DFT results

α-PbO2-structured TiO2 with 1 C replacing Ti for every 16 formula units, at zero stress by r²SCAN+rVV10 (remark: this method missed its lab check; these methods wrongly put other TiO2 phases below rutile; the α-PbO2-type cell's phonons weren't tested) → energy relative to the rutile phase -9.1 meV per formula unit
(Y, Sb) co-doped anatase TiO2 (1 Y_Ti + 1 Sb_Ti in 16 f.u.), fully optimized lattice, most stable atomic arrangement found by LDA (remark: the same calculation in r2SCAN+rVV10 missed its lab check; the rutile cell can't hold a distortion that may lower it; these methods wrongly put other TiO2 phases below rutile) → energy relative to the rutile phase -8.2 meV per formula unit